According to r²SCAN0, rubidium copper titanium sulfide (Rb2Cu2TiS4) in P42/mcm has an enthalpy of formation of -1.33 eV atom⁻¹.
At the DFT (LDA) level, defect chalcopyrite ZnGa2Se4 shows an enthalpy of formation of -0.61 eV atom⁻¹.